Simulation summary

At the LAK on r²SCAN geometries level, an O atom (bonded to 2 In and 1 Zn; 3.41 Å from the defect) at interstitial H (charge -1; as H on metal; nearest metals In at 1.8 Å, Ga at 2.7 Å, Zn at 2.8 Å, Ga at 3.1 Å and In at 3.3 Å) in InGaZnO₄ in a low-density amorphous state at 4.75 g/cm³ (remark: such values missed their lab check; a learned potential made the glass; usually not the lowest form at this charge) shows a quadrupole coupling C_Q of ¹⁷O of 4.67 MHz. According to RPBE on r²SCAN geometries, S on Ru's site at the I1 stacking fault on (0001) in Ru (P63/mmc) (remark: not checked against measurements; a lower structure may be missing) has a segregation energy (on the site nearest the fault plane, negative if bound) of -0.346 eV. At the HISS level, oxygen interstitial near the heterointerface of an amorphous SiO₂ film on amorphous InGaZnO₄ (6.2 Å into the amorphous InGaZnO4 from interface 2, bonded to 1 In + 1 O + 1 Zn at charge +2, bonded to 2 Ga + 1 In + 1 Zn at charge -2) (remark: one site in one model; the defect moves or rebonds away from this site; the same calculation in HSE06 missed its lab check) shows an effective correlation energy U (charge 0) of 1.51 eV. According to r²SCAN + T-matrix and Boltzmann transport, C on N's site in wurtzite AlN (P63mc) (charge -1, no free-carrier scattering, 1e20 defects/cm³, averaged over directions) (remark: this method missed its lab check on dopants that give free carriers; the defect's scattering is probably a little low; the change in the bonds probably reaches beyond the atoms calculated) has a reduction of the lattice thermal conductivity at 300 K of 12 % and an added thermal resistivity at 300 K of 0.40 m K/kW. At the ωB97M-V//ωB97X-D3(BJ) level, the gas-phase dissociative ionization e⁻ + In(iPr)2 → In(iPr)⁺ + iPr + 2 e⁻ (remark: not checked against measurements) shows a thermochemical threshold energy at 0 K of 7.40 eV. According to LDA, wurtzite GaN with Sc on 41.7% of the cation sites ((0001) film at +3% biaxial strain, one quasi-random Ga28Sc20N48 cell, uniform polarization reversal through the layered hexagonal structure) (remark: the same calculation in r2SCAN+rVV10 missed its lab check; real films switch at far lower fields) has an intrinsic coercive field from the path's steepest slope (forward) of 11.1 MV/cm and an intrinsic coercive field from the path's steepest slope (backward) of 11.3 MV/cm. According to ωB97M-V/SMD//B3LYP-D4, the second transition state in the aqueous cleavage of the Si-N bond of Si(OSi(OH)3)(OH)2-NHSiH3 (a cluster model of nitride with silica on it) by acid hydrolysis with H3O⁺ (3 further explicit waters, etchant at 1 mol/L, associative path; at this point: H transfer) has a Si-N Wiberg bond order (bond to the leaving group) of 0.43, an intrinsic atomic orbital charge on the central Si of 1.87 e and an intrinsic atomic orbital charge on the leaving N of -0.93 e. At the transition-state theory on HSE06-D3(BJ)//r²SCAN+rVV10 level, HfCl4 adsorbed on a full inhibitor layer of trichloro(propyl)silane (bound by Si(nPr)Cl3 + H* → SiC3H7Cl2* + HCl; 2.6 per nm²), less one molecule per cell, on amorphous Si₃N₄ surface with 4.3 NH₂ nm⁻² and 4.3 NH nm⁻² (1.16 nm² cell) (remark: not checked against measurements; one patch of a glass that a learned potential made; the slab has a lower form; with estimated vibrations) shows a log10 of the rate constant of molecular desorption in s⁻¹ (150 °C) of 11.0 and a log10 of the rate constant of molecular desorption in s⁻¹ (250 °C) of 12.5. According to r²SCAN on r²SCAN+rVV10 geometries, a surface Ru atom (bonded to 6 Al and 4 Ru, and to 2 Si of the adsorbate; 0.1 Å above the adsorbate-free surface's top heavy atom) beside reacted Si2Cl6 (split into Cl3Si2 (on Ru) and 3 × Cl (on Al and Ru)) on pristine RuAl (110) facet (coverage 1.00 per nm²) (remark: other products may be lower) has a Bader charge of Ru (ground state) of -2.20 e and a Bader charge of Ru (with the core hole, counting its charge) of -2.01 e. At the GGA-PBEsol level, Co substituting for Al at the (112)[1-10] symmetric tilt grain boundary in θ-CuAl2 (one solute atom per 0.83 nm²) (remark: not checked against measurements; a lower, rearranged form isn't counted) shows a segregation energy from a substitutional site in bulk CuAl2 (negative if bound) (most stable site) of -1.36 eV. At the optB88-vdW//rev-vdW-DF2 level, the surface step NH₃* + Cl* → NH₂* + HCl* on an Rh(111) slab carrying 6.0 preadsorbed Cl atoms per nm² (1.01 nm² cell) (remark: not checked against measurements) shows a reaction energy (each species adsorbed separately) of 1.41 eV. According to r²SCAN+rVV10, one CH4 molecule in vitreous SiO₂ (at one cell's bottleneck, in a ring of 8 Si and 8 O atoms, centred 2.02 Å from the nearest atom of the undisturbed glass, closest contact H to O 2.14 Å, at the transition state) (remark: a learned potential made the glass) has a harmonic wavenumber of the guest with the glass held still (13th highest mode) of 310 cm-1 and a harmonic wavenumber of the guest with the glass held still (14th highest mode) of 120 cm-1. According to ωB97X-D3(BJ), the gas-phase ligand-exchange reaction SnCl₄ + BH₃ → SnHCl₃ + BH₂Cl has a Sn-Cl distance (reacting bond in the first reactant) of 2.28 Å, a Sn-Cl Mayer bond order (reacting bond in the first reactant) of 1.04, a Hirshfeld charge on the Sn in the first reactant of 0.56 e, a B-H distance (reacting bond in the second reactant) of 1.20 Å, a B-H Mayer bond order (reacting bond in the second reactant) of 0.98 and a Hirshfeld charge on the B in the second reactant of 0.18 e. According to transition-state theory on HSE06-D3(BJ)//r²SCAN+rVV10, the reaction [C2H5O]* + Ru(EtCp)2 → EtCp* + [C2H5O]Ru(EtCp) (Ru(EtCp)2 = bis(ethylcyclopentadienyl)ruthenium) at a full inhibitor layer of ethanol (bound by EtOH + OH* → C2H5O* + H2O; 4.1 per nm²) on amorphous TiO2 with 4.1 OH per nm² (1.46 nm² cell, gas at 10 Pa) (remark: not checked against measurements; no saddle was found; one patch of a glass that a learned potential made; the products lie above the transition state; with estimated vibrations) has a log10 of the reaction probability per collision (250 °C) of -25.9. According to r²SCAN+rVV10, the reaction Si-O + HF → Si-F + H-O of one molecule with one Si-O bond in Si₃₂P₄O₇₄ model of phosphosilicate glass with one phosphorus atom per eight silicon atoms (at one 1.63 Å bond picked for a low product, with the attacked Si bonded to 4 O, and the leaving O to 2 Si at an angle of 156° to the bond) (remark: not checked against measurements; the glass is a bond-switching model) has an energy of the molecule beside the bond before it reacts (relative to the free gas and the empty glass) of -0.08 eV. According to r²SCAN-D4//ωB97X-D3(BJ), the gas-phase dissociative electron attachment e⁻ + Rh(EtCp)(CO)2 → Rh(CO)2 + EtCp⁻ (remark: not checked against measurements) has a thermochemical threshold energy at 0 K of 2.13 eV. According to r²SCAN+rVV10, interstitial W inside the layer in free-standing monolayer WSe2 (2H) under 2% biaxial tension has a most stable charge with Fermi level in mid gap of 0.00 e. At the rev-vdW-DF2 on r²SCAN+rVV10 geometries level, one He atom in non-crystalline SiBCN with 8 atom % H (represented by Si₂₈B₂₄N₅₄C₈H₁₀) (remark: not checked against measurements; the glass is a bond-switching model) shows a solution energy at the lowest site (from the free gas, negative if bound, median over 5 cells) of -0.06 eV. According to r²SCAN, polar orthorhombic ZrO₂ (space group 29) with cation-site Y at 6.25% and compensating O vacancies on 1.56% of the O sublattice ((111) film at -1% biaxial strain, one quasi-random Zr30Y2O63 cell, lowest unconstrained path found for polarization reversal in 32 formula units) (remark: not checked against measurements) has a switching barrier of 28.4 meV per formula unit. At the HISS level, substitutional N at the O site in a-InGaZnO with In:Ga:Zn = 2:1:1 (at an O site originally bonded to Zn at 1.99 Å, Zn at 2.02 Å, In at 2.15 Å, In at 2.17 Å, Fermi level at the conduction band minimum, against ½N2 and ½O2) (remark: a learned potential made the glass; not checked against measurements, and a related check on crystals missed; a single hole may be bound too weakly; one site in one model) shows a formation energy (charge 0) of 5.10 eV. According to DD-RSH-CAM, Y_Al in sapphire (aluminum(III) oxide) has a distance from the Y atom to its nearest neighbour, O (charge -2) of 2.11 Å and a displacement of the Y atom from the lattice site (charge -2) of 0.24 Å. At the r²SCAN+rVV10 level, a freestanding ZrO₂ membrane with (112) faces and 8 cation layers, derived from the tetragonal P42/nmc polymorph (indexed on a 3.6 × 3.6 × 5.2 Å cell, with 3 NH3 taken up on each face per 37 Å² cell) (remark: not checked against measurements; it may have no barrier to the lower form; some molecules are loosely bound and turn easily; sensitive to the arrangement of H; only metastable; the k-mesh can miss a band edge) shows an ionisation energy (mean of both faces) of 4.94 eV, an electron affinity (mean of both faces) of 0.86 eV and a computed band gap (counting any surface states) of 4.08 eV. At the HISS level, V_O near the a-ZrO₂/a-Al₂O₃ interface (0.1 Å into the amorphous Al2O3 from interface 1, total charge 0, reaction: the O vacancy + H2 → 2 H on its cations) (remark: one path at one site in one model; the start was held apart, and is no minimum; the H2 is bound to the site; not checked against measurements) shows a reaction energy (final less initial state) of -1.57 eV. According to RPBE, a C dangling bond (backed by three Si) near the interface of SiO2 on the polar faces of 4H-SiC (0.8 Å into the 4H-SiC from interface 2, the C face, (000-1), of 4H-SiC against SiO2, total charge 0, reaction: among the atoms of C• + HCl, a step that breaks Cl-H and forms Si-Cl and O-H) (remark: one path at one site in one model; a more direct path may be much lower; not checked against measurements) has a forward barrier of 1.60 eV and a reverse barrier of 0.15 eV.